Simulation summary

* In-Ga-Zn oxide (amorphous, 1:1:2 metal atomic ratio), O atom (bonded to 3 In and 1 Zn; 2.97 Å from the defect) at an O vacancy holding one H (charge -1; as H on metal; the missing O was bonded to 2 In and 2 Zn; nearest metals In at 1.7 Å, Zn at 1.9 Å, Zn at 2.0 Å, Zn at 2.6 Å and Zn at 3.3 Å): LAK on r2SCAN geometries (remark: such values missed their lab check; a learned potential made the glass; it may ionize in a larger cell; metals trap two of the electrons, and in HSE06 such forms are almost never as stable as charge +1; includes a lasting rearrangement of the glass) oxygen-17 quadrupolar coupling C_Q -1.95 MHz